| crystal | space group | functional | modulus of rigidity [GPa] | E-modulus [GPa] |
|---|---|---|---|---|
| RuIrCu<sub>2</sub>Zn<sub>4</sub> | P4/mmm, No. 123 | r2SCAN | 63 | 168 |